RPBE run on Cl diffusion along the Σ7 (321)[-111] symmetric tilt grain boundary in bcc Mo (remark: the same calculation in r2SCAN missed its lab check) finished: segregation energy from its most stable site in bulk Mo (negative if bound) = -1.86 eV
PBEsol run on C diffusion along the Mo(110)/Ti-terminated TiN(111) coincidence interface, near-coincidence 14:13 cell, rotated through 0.8°, TiN layer under 0.2% and -2.7% in-plane strain (remark: the same calculation in r2SCAN missed its lab check; an idealized interface) finished: segregation energy from its most stable site in bulk Mo (negative if bound) = -2.19 eV